{"formula": "Si3P4", "sg": "P31c", "xc": "PET-MAD-S 1.6 (machine-learned potential)", "elastic constant C44 [GPa]": 32.48}
{"formula": "AlSc2In2N5", "sg": "R3m", "xc": "PET-OMAD-S+D3(BJ) (machine-learned potential)", "elastic constant C44 [GPa]": 102.5, "Poisson's ratio (Hill average)": 0.266, "longitudinal speed of sound in a polycrystal [km/s]": 7.638, "transverse speed of sound in a polycrystal [km/s]": 4.314, "elastic Debye temperature [K]": 644.6}
{"formula": "4H-Ge", "sg": "P6₃/mmc", "xc": "vdW-DF-cx", "elastic constant C44 [GPa]": 32.76}
{"formula": "HfSiC₂", "sg": "P3m1", "xc": "PET-OMat-S (machine-learned potential)", "elastic constant C44 [GPa]": 16.76, "Poisson's ratio (Hill average)": 0.359}
{"formula": "Hg₂SnS₃", "sg": "P3̄m1", "xc": "PET-OMat-S (machine-learned potential)", "elastic constant C44 [GPa]": 9.48, "Poisson's ratio (Hill average)": 0.403, "longitudinal speed of sound in a polycrystal [km/s]": 3.186, "transverse speed of sound in a polycrystal [km/s]": 1.282, "elastic Debye temperature [K]": 153.0}
{"formula": "Fe₂PI", "sg": "R3̄m", "xc": "PET-OMat-S (machine-learned potential)", "elastic constant C44 [GPa]": 31.08, "Poisson's ratio (Hill average)": 0.119, "longitudinal speed of sound in a polycrystal [km/s]": 3.777, "transverse speed of sound in a polycrystal [km/s]": 2.485, "elastic Debye temperature [K]": 319.7}
{"formula": "Hg₂SSe", "sg": "P4̄m2", "xc": "CHGNet 0.3.0 (machine-learned potential)", "elastic constant C44 [GPa]": 8.01, "Poisson's ratio (Hill average)": 0.436, "longitudinal speed of sound in a polycrystal [km/s]": 2.657, "transverse speed of sound in a polycrystal [km/s]": 0.892, "elastic Debye temperature [K]": 98.71}
{"formula": "In₂GaP₂As", "sg": "P3̄m1", "xc": "PET-MAD-S 1.6 (machine-learned potential)", "elastic constant C44 [GPa]": 43.28}
{"formula": "MnCo₇", "sg": "P4/mmm", "xc": "MEAM (force field)", "elastic constant C44 [GPa]": 98.54}
{"formula": "CaMnAsBi", "sg": "I4/mmm", "xc": "PET-OMat-S (machine-learned potential)", "elastic constant C44 [GPa]": 17.31, "Poisson's ratio (Hill average)": 0.276, "longitudinal speed of sound in a polycrystal [km/s]": 3.414, "transverse speed of sound in a polycrystal [km/s]": 1.899, "elastic Debye temperature [K]": 216.5}
{"formula": "CuSe₃", "sg": "P4/mmm", "xc": "PET-OMAD-S (machine-learned potential)", "elastic constant C44 [GPa]": 1.57, "Poisson's ratio (Hill average)": 0.341}
{"formula": "ScYN2", "sg": "P4/mmm", "case": "on the lattice of ScInN2", "xc": "MACE-MPA-0 (machine-learned potential)", "elastic constant C44 [GPa]": 148.6}
{"formula": "Ca2LaRuO6", "sg": "R-3", "xc": "SevenNet-l3i5 (machine-learned potential)", "elastic constant C44 [GPa]": 46.13, "Poisson's ratio (Hill average)": 0.306, "longitudinal speed of sound in a polycrystal [km/s]": 6.238, "transverse speed of sound in a polycrystal [km/s]": 3.299, "elastic Debye temperature [K]": 451.2}
{"formula": "fcc Ti", "xc": "PBE", "elastic constant C44 [GPa]": 58.55}
{"formula": "ScAl₂InO₆", "sg": "R3", "xc": "MACE-MPA-0 (machine-learned potential)", "elastic constant C44 [GPa]": 92.41, "Poisson's ratio (Hill average)": 0.261, "longitudinal speed of sound in a polycrystal [km/s]": 7.734, "transverse speed of sound in a polycrystal [km/s]": 4.401, "elastic Debye temperature [K]": 669.4}
{"formula": "Al2PAs", "sg": "R3m", "xc": "PET-OMat-S (machine-learned potential)", "elastic constant C44 [GPa]": 37.73}